Simulation summary

AlB2-type NbB₂ (space group P6/mmm), [112̄0]–[0001] shear strain: +1.2%; WC; density of states within about 0.2 eV of the Fermi energy 0.345 states/eV per atom; average electron speed at the Fermi level 8.148 10⁵ m/s